With WC, we obtain for the (110) surface of Pd2Au3Sn2 [C2/m] (9.8 Å film) (remark: doubtful: it includes the strain energy of another functional's geometry) a surface energy of 0.91 J/m².

With HSE, we obtain for the (100) surface of NaAuO2 [Cmcm] (3.6 Å film) a surface energy of 0.16 J/m².

Calculations on Nb2RhAl3 [P63/mmc] with MS1 yield an atomic volume of 15.4 Å3/atom.

Calculations on CdCo2F6 [P-31m] with GGA-PBEsol yield a lowest ω_opt(Γ) (< 0 if imaginary) of 103.6 cm-1.

Calculations on Hf6Co4SiGe5 [Cm] with HSE yield an E_f of -0.61 eV per atom.

With HSE, we obtain for Co substituting for Ni (12-fold site) in LaNi6Cu6 [C2/m] (1 in 12) (remark: doubtful) a substitution energy E_sub of -3.61 eV.

With r²SCAN, we obtain for Bi substituting for Mg in MgO2 [Pa-3] (1 in 16) a substitution energy E_sub of 5.32 eV.

With GGA-PBEsol, we obtain for substitutional Fe on the Rh site (FeRh) in BaRhZn2 [R3m] (1 of 8 replaced) an average DOS within approximately ±0.4 eV of the Fermi level of 0.589 states/eV per atom, a spin polarization ratio near the Fermi energy of -12.34 %, a net spin magnetic moment per cell of 2.23 μ_B and a largest single-site spin moment (m_max) of 2.260 μ_B.

Calculations on ordered Hf1.75Ti1.25N4 [Pm] with PET-OMAD-S+D3(BJ) (machine-learned potential) yield an atomic volume of 10.7 Å3/atom.

Calculations on a neutral Ge vacancy (site 3 of 9) in Ge9Si7 [Cm] (48-atom cell, Si-rich) with GGA-PBEsol yield a ΔEf of 2.83 eV.

With LDA, we obtain for Mo4ReS9Te [Cm] an average DOS within approximately ±0.4 eV of the Fermi level of 0.447 states/eV per atom and a largest single-site spin moment (m_max) of 0.000 μ_B.

Calculations on NbW2Mo4(100) surface [Fmmm] (6.3 Å thick layer) with r²SCAN yield a work function of 3.93 eV.

With GGA-PBEsol, we obtain for Ti2FeIr2PdZnGa [I212121] a net magnetic moment μ of 0.04 μB per atom.

Calculations on Au3Ag2Zn2(001) surface [C2/m] (18.9 Å thick layer) with r2SCAN+D3(BJ)-ATM+SOC (remark: doubtful: it includes the strain energy of another functional's geometry) yield a surface energy of 1.44 J/m².

With HSE, we obtain for the (311) surface of Mg2Si [Fm-3m] (11.4 Å film) an ionization potential of 3.83 eV.

With SOGGA, we obtain for a neutral Pd vacancy (VPd) in LiLuPdGe [F-43m] (32-atom supercell, elemental reference states) a ΔEf of 1.95 eV.